crystal	space group	system	theory	result
WMo₃S₈	Pmm2, no. 25	+2% biaxial strain in the (010) plane	rev-vdW-DF2	volume 18.5 Å^3/atom
NaV₂F₇	Cmmm, no. 65	-	r2SCAN	magnetic moment per atom 0.00 μB/atom
YAlN₂	Cm, no. 8	on the lattice of InAlN2	PBE	mean NN distance 1.971 Å; mean bond length between the Y site and its 4 nearest neighbours 2.209 Å
VNbS4	-	sheet, +2% uniaxial strain along a shortest lattice vector	LDA	electronic density of states near the Fermi level (within about 0.2 eV) 0.924 states/eV per atom; maximum spin magnetic moment on a single atom 0.001 μ_B